Computed values

PET-OMAD-S (machine-learned potential) run on Mg2SiO4 (P-3m1), +3% biaxial strain in the (0001) plane finished: strain energy Es = 12.73 meV atom⁻¹, avg. in-plane stress (+ = tension) = 6.099 GPa
DFT-PBEsol run on LaCu2BiO2Se2 (P4mm), +1.5% biaxial strain in the (100) plane finished: strain energy Es = 3.529 meV atom⁻¹, avg. in-plane stress (+ = tension) = 2.161 GPa
DFT-r2SCAN run on InAl3N4 (Amm2, No. 38), uniaxially strained by -2.4% along [100] finished: strain energy Es = 6.270 meV atom⁻¹, uniaxial stress (+ tensile, − compressive) = -7.136 GPa
CHGNet 0.3.0 (machine-learned potential) run on Pb3SnSe4 (R-3m, No. 166), (0001)-plane biaxial strain: -2% finished: strain energy Es = 1.278 meV atom⁻¹, avg. in-plane stress (+ = tension) = -0.329 GPa
SCAN+rVV10 run on rhombohedral diantimony tritelluride (R-3m, No. 166), uniaxially strained by +0.8% along [1-100] finished: strain energy Es = 0.317 meV atom⁻¹, uniaxial stress (+ tensile, − compressive) = 0.417 GPa
DFT-PBEsol run on rhombohedral KNbO3 (R3m), +1.5% uniaxial strain along [1-100] finished: strain energy Es = 1.157 meV atom⁻¹, uniaxial stress (+ tensile, − compressive) = 1.886 GPa
DFT-PBEsol run on CdZn4Se4Te (R3m), +0.8% biaxial strain in the (11-20) plane finished: strain energy Es = 0.957 meV atom⁻¹, avg. in-plane stress (+ = tension) = 0.808 GPa
SevenNet-l3i5 (machine-learned potential) run on CsLiGeF6 (P312, No. 149), (0001)-plane biaxial strain: -3% finished: strain energy Es = 5.674 meV atom⁻¹, avg. in-plane stress (+ = tension) = -1.813 GPa
DFT-r2SCAN run on BaSrO4 (Cmmm, No. 65), ε_biax = +1% in the (100) plane, all other strains zero finished: strain energy Es = 1.724 meV atom⁻¹, avg. in-plane stress (+ = tension) = 1.760 GPa
DFT-r2SCAN run on Sr2Sc3InO8 (Cm, No. 8), (100)-plane biaxial strain: +0.75% finished: strain energy Es = 1.225 meV atom⁻¹, avg. in-plane stress (+ = tension) = 2.020 GPa
PET-OMat-S (machine-learned potential) run on CsRbCaCl4 (I4mm, No. 107), (001)-plane biaxial strain: -1.2% finished: strain energy Es = 1.335 meV atom⁻¹, avg. in-plane stress (+ = tension) = -0.514 GPa
DFT-r2SCAN run on Al4P2AsSb (Amm2, No. 38), (001)-plane biaxial strain: -1.5% finished: strain energy Es = 4.029 meV atom⁻¹, avg. in-plane stress (+ = tension) = -1.886 GPa
rVV10 run on BaPbI (R-3m, No. 166), uniaxially strained by +2% along [11-20] finished: strain energy Es = 1.037 meV atom⁻¹, uniaxial stress (+ tensile, − compressive) = 0.375 GPa
AM05 run on AlCu (P6/mmm), +2.4% uniaxial strain along [1-100] (remark: doubtful) finished: strain energy Es = 3.257 meV atom⁻¹
SG4 run on 33R-carborundum (R3m, No. 160), (0001)-plane biaxial strain: +3% finished: strain energy Es = 32.50 meV atom⁻¹, avg. in-plane stress (+ = tension) = 16.04 GPa
optPBE-vdW run on PtSSe (C2/m, No. 12), (100)-plane biaxial strain: -1.2% finished: strain energy Es = 3.524 meV atom⁻¹, avg. in-plane stress (+ = tension) = -2.055 GPa
SCAN+rVV10 run on wurtzite beryllium telluride, (0001)-plane biaxial strain: +2.4% finished: strain energy Es = 11.49 meV atom⁻¹, avg. in-plane stress (+ = tension) = 3.275 GPa
OFR2 run on zinc-blende InP (F-43m), +2.4% uniaxial strain along [110], other dimensions held finished: strain energy Es = 5.095 meV atom⁻¹, uniaxial stress (+ tensile, − compressive) = 2.712 GPa
GFN1-xTB (tight binding) run on Pb5Se4Te (C2/m, No. 12), +1.5% [001] uniaxial strain, lateral dimensions fixed finished: strain energy Es = 2.251 meV atom⁻¹, uniaxial stress (+ tensile, − compressive) = 1.780 GPa
DFT-r2SCAN run on CrVO4-type indium orthovanadate, uniaxially strained by -0.8% along [100] finished: strain energy Es = 0.413 meV atom⁻¹, uniaxial stress (+ tensile, − compressive) = -1.217 GPa
r²SCAN+SOC run on Cu6SnWSe4S4 (Imm2, No. 44), (010)-plane biaxial strain: +0.8% finished: strain energy Es = 0.829 meV atom⁻¹, avg. in-plane stress (+ = tension) = 0.784 GPa
DFT-r2SCAN run on LaNbO4 (I41/a), +3% uniaxial strain along [001] finished: strain energy Es = 4.967 meV atom⁻¹, uniaxial stress (+ tensile, − compressive) = 3.701 GPa
DFT-r2SCAN run on Ag3Tl2BiO6 (C2/m, No. 12), ε_biax = +1.6% in the (100) plane, all other strains zero finished: strain energy Es = 6.710 meV atom⁻¹, avg. in-plane stress (+ = tension) = 3.792 GPa
DFT-r2SCAN run on ZnSe (P3m1), +2% biaxial strain in the (0001) plane finished: strain energy Es = 7.365 meV atom⁻¹, avg. in-plane stress (+ = tension) = 2.519 GPa
DFT-r2SCAN run on Pt3Pd (I4/mmm, No. 139), (001)-plane biaxial strain: +3% (remark: doubtful) finished: strain energy Es = 10.77 meV atom⁻¹
Buckingham (force field) run on titanium(IV) oxide(B), uniaxially strained by -0.5% along [010] finished: strain energy Es = 0.282 meV atom⁻¹, uniaxial stress (+ tensile, − compressive) = -1.520 GPa
DFT-PBEsol run on Cd2Hg4STe5 (P3m1, No. 156), uniaxially strained by +0.5% along [1-100] finished: strain energy Es = 0.063 meV atom⁻¹, uniaxial stress (+ tensile, − compressive) = 0.149 GPa
DFT-PBEsol run on Sn3GeO8 (P-4m2, No. 115), (110)-plane biaxial strain: +1% finished: strain energy Es = 1.510 meV atom⁻¹, avg. in-plane stress (+ = tension) = 1.859 GPa
DFT-PBEsol run on chalcopyrite-type zinc silicon diphosphide, (100)-plane biaxial strain: -1% finished: strain energy Es = 2.002 meV atom⁻¹, avg. in-plane stress (+ = tension) = -1.553 GPa
PET-MAD-S 1.6 (machine-learned potential) run on ZrRhSb (F-43m), +1.5% biaxial strain in the (110) plane, other dimensions held finished: strain energy Es = 9.033 meV atom⁻¹, avg. in-plane stress (+ = tension) = 4.519 GPa
SevenNet-0 (machine-learned potential) run on In3Al2P4Sb (Imm2, No. 44), uniaxially strained by +0.8% along [100] finished: strain energy Es = 0.361 meV atom⁻¹, uniaxial stress (+ tensile, − compressive) = 0.562 GPa
SOGGA11 run on InAl2B2N5 (Imm2, No. 44), uniaxially strained by -3% along [001] finished: strain energy Es = 8.429 meV atom⁻¹, uniaxial stress (+ tensile, − compressive) = -9.441 GPa